DFT results

[DFT (PBEsol)] CoCu3 (R-3m, #166): volume per atom = 11 Å³/atom
[PET-OMat-S (machine-learned potential)] GeSSc2 (R-3m, #166): E_f = -1.3 eV per atom
[r2SCAN meta-GGA] In3BP2As2 (Amm2): volume per atom = 23 Å³/atom
[r2SCAN+SOC] Ga4YZn3 (P4/mmm, #123): volume per atom = 18 Å³/atom
[PET-OMat-S (machine-learned potential)] AlBiIn4P4 (Imm2, #44): bulk modulus K = 54 GPa
[r2SCAN meta-GGA] O8PbSi2Sn (Cmmm, #65): harmonic mean of the directional hole effective masses = 1.470 m0, Voigt–Reuss–Hill shear modulus = 116.9 GPa, E_VRH = 301.5 GPa, Hill-averaged Poisson ratio = 0.289, longitudinal sound velocity v_l (polycrystalline) = 7.589 km s⁻¹
[PBE0+SOC] I5In4Rb (I4/m, #87), +0.75% (001) biaxial strain: calculated E_g^dir = 3.038 eV, ΔE vs. the undeformed cell = 0.515 meV per atom, mean in-plane stress σ_∥ (positive = tensile) = 0.237 GPa
[PBEsol+D3(BJ)] CuPt-ordered In0.5Al0.5P (R3m, #160), under 6 GPa: volume per atom = 21 Å³/atom
[DFT (PBEsol)] aluminum niobate (AlNbO4) (F-43m, #216): average electron effective mass = 2.28 m0
[r2SCAN meta-GGA] phosphorus pentaselenide (P2Se5) (Fdd2, #43): calculated VBM–CBM gap = 2.2 eV
[DFT (PBEsol)] Mg3ZnO4 (P4/nmm): volume per atom = 9 Å³/atom
[BEEF-vdW] AgAuPdSn2 (P3m1, #156): E_f = -0.1 eV per atom
[MS2] Be4CdS4Se (I-4m2, #119) (remark: doubtful): average electron effective mass = 0.42 m0
[DFT-LDA] Ga2AlBAs4 (R3m): volume per atom = 20 Å³/atom
[AM05] Ni2Si2Zr (Fmmm, #69): near-Fermi-level density of states (DOS, window half-width ≈ 0.4 eV) = 0.600 states/eV per atom
[r2SCAN meta-GGA] Sc4PSe3 (Pm-3m), +1% biaxial strain in the (111) plane: a-axis lattice constant = 5.439 Å, crystallographic density D_x = 4.622 g/cc, mean nearest-neighbour (NN) spacing = 2.719 Å, shortest Se–neighbor distance in the first coordination shell = 2.719 Å, maximum distance from Se to its first-shell neighbors = 2.719 Å, perpendicular strain ε_⊥ along the (111) normal = -0.881 %